First-principles data

Ti2Rh3, (001) thin film, about 8 Å thick / DFT-r2SCAN / work function: 4.34 eV